Simulation summary

Fe6LiSi2Ge2 (No. 160) / PBEsol / cell volume per atom: 12 Å³ per atom